First-principles data

| Crystal | System | Method | Remark | Initial-state zinc 1s core-electron binding energy minus its mean value in the film without defects [eV] | Initial-state Zn 1s core-level shift (CLS) from the same atom's binding energy in the pristine structure [eV] |
|---|---|---|---|---|---|
| amorphous ternary oxide containing indium and zinc in a mole ratio of 1 to 5 | Zn atom (with a share of the trapped electrons; neighbours O at 1.93, 2.00 and 2.05 Å; nearest metal Zn at 2.59 Å; 1.72 Å from the defect) at an O vacancy (charge 0; the missing O was bonded to 1 In and 3 Zn; nearest metals Zn at 1.7 Å, Zn at 1.7 Å, Zn at 1.7 Å, In at 2.5 Å and In at 3.4 Å) | DFT-r2SCAN | not checked against measurements; a learned potential made the glass; with the core hole its sign may differ | 0.69 | 0.93 |
| amorphous ternary oxide containing gallium and zinc in a mole ratio of 1 to 1 | Zn atom (bonded to 4 O; 2.54 Å from the defect) at interstitial H (charge -1; as a hydroxyl; nearest metals Zn at 2.5 Å, Ga at 2.5 Å, Zn at 2.5 Å, Ga at 2.6 Å and Ga at 3.0 Å) | DFT-r2SCAN | not checked against measurements; a learned potential made the glass; metals trap two of the electrons; includes a lasting rearrangement of the glass; without the cell's charged background, about 0.2 eV higher per unit of positive charge; with the core hole its sign may differ | 0.36 | 0.56 |
| amorphous ternary oxide containing gallium and zinc in a mole ratio of 1 to 5 | Zn atom (bonded to 4 O; 3.34 Å from the defect) at an O vacancy holding one H (charge +1; as H on metal; the missing O was bonded to 1 Ga and 3 Zn; nearest metals Zn at 1.7 Å, Zn at 2.1 Å, Zn at 2.2 Å, Ga at 3.0 Å and Zn at 3.4 Å) | DFT-r2SCAN | not checked against measurements; a learned potential made the glass; without the cell's charged background, about 0.2 eV higher per unit of positive charge; with the core hole its sign may differ | -0.02 | -0.05 |
| amorphous Ga-Zn oxide (Ga:Zn = 1:2) | Zn atom (bonded to 4 O; 3.38 Å from the defect) (the higher in shift of 2 such) at an O vacancy holding one H (charge +1; as H on metal; the missing O was bonded to 1 Ga and 2 Zn; nearest metals Ga at 1.8 Å, Zn at 1.9 Å, Zn at 2.4 Å, Zn at 3.3 Å and Zn at 3.4 Å) | DFT-r2SCAN | not checked against measurements; a learned potential made the glass; without the cell's charged background, about 0.2 eV higher per unit of positive charge; with the core hole its sign may differ | 0.46 | 0.10 |
| amorphous multicomponent oxide with In, Ga and Zn cations in a mole ratio of 2:1:3 | Zn atom (bonded to 5 O; 2.56 Å from the defect) at interstitial H (charge +1; as a hydroxyl; nearest metals In at 2.4 Å, Zn at 2.4 Å, Zn at 2.5 Å, Zn at 2.6 Å and Zn at 2.7 Å) | DFT-r2SCAN | not checked against measurements; a learned potential made the glass; without the cell's charged background, about 0.2 eV higher per unit of positive charge; with the core hole its sign may differ | -0.48 | 0.09 |
| amorphous ternary oxide containing indium and zinc in a mole ratio of 1 to 2 | Zn atom (bonded to 3 O; to 4 O without the defect; 1.83 Å from the defect) at an O vacancy holding one H (charge -1; as H on metal; the missing O was bonded to 4 Zn; nearest metals Zn at 1.6 Å, Zn at 1.6 Å, Zn at 1.8 Å, Zn at 2.1 Å and Zn at 3.3 Å) | DFT-r2SCAN | not checked against measurements; a learned potential made the glass; it may ionize in a larger cell; metals trap two of the electrons, and in HSE06 such forms are almost never as stable as charge +1; without the cell's charged background, about 0.2 eV higher per unit of positive charge; with the core hole its sign may differ | 0.56 | 0.67 |